DFT results

| Formula | Symmetry | Theory | Density of electronic states g(E) within roughly 0.2 eV on either side of the Fermi level [states/eV per atom] |
|---|---|---|---|
| tetragonal CaLa₂SiN | P4/mmm, no. 123 | DFT (r2SCAN) | 0.420 |